Calculated properties

gas-phase silylation Pt(CH3)3Cp + Si2H6 → Pt(SiH3)(CH3)2Cp + SiH3CH3
functional: ωB97M-V//ωB97X-D3(BJ)
remark: not checked against measurements; part of the path wasn't followed, so the barrier may be higher
Δ‡H at 298 K (singlet PES, referenced to separated reactants): 136.8 kJ mol⁻¹

gas-phase reaction BMe3 + NH3 → BMe2(NH2) + CH4
functional: PBE0-D3(BJ)
remark: not checked against measurements; the barrier from the reactants' complex may be much higher
ΔH^‡ at 298 K for one step, referenced to isolated reactants: 79.3 kJ mol⁻¹
entropy change from separated reactants to the transition state of one step (298 K, 1 bar): -169 J/(mol K)

the gas-phase protolysis Ir(C2H4)2Cp + HCOOH → Ir(C2H4)2(HCOO) + CpH
functional: ωB97M-V//ωB97X-D3(BJ)
remark: this method missed its lab check on activation energies
Δ‡H at 298 K (singlet PES, referenced to separated reactants): 120.6 kJ mol⁻¹

gas-phase reaction AsH2(tBu) → AsH + isobutane
functional: ωB97M(2)//PBE0-D3(BJ)
remark: not checked against measurements; the products need a change of spin
Δ‡H at 298 K (one step): 203.3 kJ mol⁻¹

gas-phase reaction Al(CH3)2Br → Al(CH2)Br + CH4
functional: PBE0-D3(BJ)
remark: the same calculation in ωB97M-V missed its lab check on main-group barriers
one-step enthalpy of activation, 298 K: 324.2 kJ mol⁻¹
activation entropy at 298 K and 1 bar (one step): -10 J/(mol K)

the gas-phase reaction Zr(CH3O)(MeCp)2(CH3) → Zr(HCHO)(MeCp)2 + CH4
functional: optB88-vdW//PBE0-D3(BJ)
remark: the same calculation in ωB97M-V missed its lab check on main-group barriers
one-step enthalpy of activation, 298 K: 123.9 kJ mol⁻¹

the gas-phase oxidative addition MoCp2 + SiH2Cl2 → MoH(SiHCl2)Cp2
functional: ωB97M-V//ωB97X-D3(BJ)
remark: this method missed its lab check on activation energies
activation enthalpy at 298 K relative to the separated reactants on the triplet surface: 9.2 kJ mol⁻¹

gas-phase reaction Hf(N(CH3)2)3Cp → Hf(CH3NCH2)(N(CH3)2)Cp + HN(CH3)2
functional: rev-vdW-DF2//PBE0-D3(BJ)
remark: the same calculation in ωB97M-V missed its lab check on main-group barriers; the saddle lies below the separated products
one-step enthalpy of activation, 298 K: 119.4 kJ mol⁻¹

the gas-phase silylation TaBr5 + SiH4 → Ta(SiH3)Br4 + HBr
functional: r2SCAN-D4//ωB97X-D3(BJ)
remark: not checked against measurements
Δ‡H at 298 K (singlet PES, referenced to separated reactants): 131.7 kJ mol⁻¹

gas-phase oxidative addition Ir(MeCp) + CH3OH → IrH(CH3O)(MeCp)
functional: PW6B95-D3(BJ)//ωB97X-D3(BJ)
remark: the same calculation in ωB97M-V missed its lab check on activation energies; strong spin-orbit coupling is left out
activation enthalpy at 298 K relative to the separated reactants on the triplet surface: -41.7 kJ mol⁻¹

gas-phase reaction SiH3(NiPr2) + NH3 → SiH2(NH2)(NiPr2) + H2
functional: PBE0-D3(BJ)
remark: not checked against measurements; the barrier from the reactants' complex may be much higher
ΔH^‡ at 298 K for one step, referenced to isolated reactants: 136.4 kJ mol⁻¹
entropy change from separated reactants to the transition state of one step (298 K, 1 bar): -165 J/(mol K)

the gas-phase protolysis Ru(C2H5)Cp(CO)2 + CH3CH(CH3)OH → Ru(CH3CH(CH3)O)Cp(CO)2 + C2H6
functional: r2SCAN-D4//ωB97X-D3(BJ)
remark: the same calculation in ωB97M-V missed its lab check on activation energies
Δ‡H at 298 K (singlet PES, referenced to separated reactants): 178.1 kJ mol⁻¹

homogeneous gas-phase protolytic reaction between SiH2Cl2 and (CH3)2NNH2 producing SiHCl2NHN(CH3)2 and H2
functional: PW6B95-D3(BJ)//ωB97X-D3(BJ)
remark: the same calculation in ωB97M-V missed its lab check on activation energies
Δ‡H at 298 K (singlet PES, referenced to separated reactants): 136.2 kJ mol⁻¹

gas-phase reaction Mg(OiPr)2 → MgH(OiPr) + Me2CO
functional: CCSD(T)//PBE0-D3(BJ)
remark: not checked against measurements; the saddle lies below the separated products
Δ‡H at 298 K (one step): 125.4 kJ mol⁻¹

gas-phase reaction Si(nBu)Cl3 → SiHCl3 + C4H8, C4H8: 1-butene
functional: ωB97M-V//PBE0-D3(BJ)
remark: not checked against measurements
Δ‡H at 298 K (one step): 313.7 kJ mol⁻¹
one-step Gibbs energy of the transition state relative to the reactants at 298 K and 1 bar: 315 kJ mol⁻¹
one-step Gibbs energy of the transition state relative to the reactants at 500 K and 1 bar: 316 kJ mol⁻¹
one-step Gibbs energy of the transition state relative to the reactants at 700 K and 1 bar: 316 kJ mol⁻¹

the gas-phase ligand exchange SiH2Cl2 + BH3 → SiH3Cl + BH2Cl
functional: CCSD(T)//ωB97X-D3(BJ)
remark: not checked against measurements
Δ‡H at 298 K (singlet PES, referenced to separated reactants): 52.3 kJ mol⁻¹

gas-phase reaction SbBr3 + NH3 → SbBr2(NH2) + HBr
functional: PBE0-D3(BJ)//ωB97M-V
remark: not checked against measurements; the saddle lies below the separated products; the barrier from the reactants' complex may be much higher
ΔH^‡ at 298 K for one step, referenced to isolated reactants: 48.0 kJ mol⁻¹

exchange reaction MoO2F2(g) + Si2H6(g) → MoH(O)2F(g) + SiH3SiH2F(g)
functional: CCSD(T)//ωB97X-D3(BJ)
remark: not checked against measurements; its basis overbinds saddles with such heavy atoms, so the barrier is probably too low
Δ‡H at 298 K (singlet PES, referenced to separated reactants): 62.8 kJ mol⁻¹

gas-phase reaction WF6 + cyclo[NHSiH2NHSiH2] → W(cyclo[NSiH2NHSiH2])F5 + HF, second reactant: a molecular model of a silazane ring of two Si; surface modeled: silicon nitride
functional: PBE0-D3(BJ)//ωB97X-D3(BJ)
remark: not checked against measurements; a structure keeps a stray imaginary mode
Δ‡H at 298 K (singlet PES, referenced to separated reactants): 77.6 kJ mol⁻¹

gas-phase reaction AlH2(iBu) → AlH3 + Me2C=CH2
functional: ωB97M(2)//PBE0-D3(BJ)
remark: the same calculation in ωB97M-V missed its lab check; the saddle lies below the separated products
Δ‡H at 298 K (one step): 97.7 kJ mol⁻¹

gas-phase reaction TeH(OEt) → TeH(OH) + C2H4
functional: ωB97M(2)//PBE0-D3(BJ)
remark: not checked against measurements
Δ‡H at 298 K (one step): 251.4 kJ mol⁻¹

oxidative addition Rh(CH2CHCH2)(CO)(g) + H2O(g) → RhH(CH2CHCH2)(OH)(CO)(g)
functional: CCSD(T)//ωB97X-D3(BJ)
remark: the same calculation in ωB97M-V missed its lab check on activation energies; its basis overbinds saddles with such heavy atoms, so the barrier is probably too low
Δ‡H at 298 K (singlet PES, referenced to separated reactants): 40.9 kJ mol⁻¹

gas-phase reaction MoOCl4 + cyclo[OSiH2OSiH2OSiH2OSiH2] → MoO(OSiH2OSiH2OSiH2OSiH2Cl)Cl3, second reactant: a molecular model of a siloxane ring of four Si; surface modeled: silica
functional: ωB97M-V//ωB97X-D3(BJ)
remark: not checked against measurements
Δ‡H at 298 K (singlet PES, referenced to separated reactants): 53.7 kJ mol⁻¹

the gas-phase reaction WBr5 + SiH4 → WHBr4 + SiH3Br
functional: r2SCAN-D4//PBE0-D3(BJ)
remark: not checked against measurements; spin-orbit coupling is treated only roughly
ΔH^‡ at 298 K for one step, referenced to isolated reactants: 60.7 kJ mol⁻¹